First-principles data

- titanium nitride Ti$_2$N (space group P4$_2$/mnm, #136), interstitial B ($\mathrm{B_{i}}$) diffusion: DFT-r2SCAN (remark: not checked against measurements) migration energy for three-dimensional diffusion excluding zero-point energy 2.70 eV, migration energy for three-dimensional diffusion including zero-point energy 2.69 eV
- tungsten carbide WC (space group P$\bar{6}$m2, #187), interstitial He ($\mathrm{He_{i}}$) diffusion: PBEsol on rescaled r2SCAN geometries (remark: not checked against measurements) migration energy for three-dimensional diffusion excluding zero-point energy 1.81 eV, migration energy E$_m$ for three-dimensional diffusion including r2SCAN ZPE 1.79 eV
- niobium silicide NbSi$_2$ (space group P6$_2$22, #180), interstitial P ($\mathrm{P_{i}}$) diffusion, along the migration path, P displaces a host Si atom and occupies its site: PBEsol on rescaled r2SCAN geometries (remark: not checked against measurements) migration energy for three-dimensional diffusion excluding zero-point energy 0.74 eV, migration energy E$_m$ for three-dimensional diffusion including r2SCAN ZPE 0.72 eV